HfWO₅ (I4mm, No. 107), at 9 GPa
functional: PET-MAD-S 1.6 (machine-learned potential)
volume: 17.8 Å³ per atom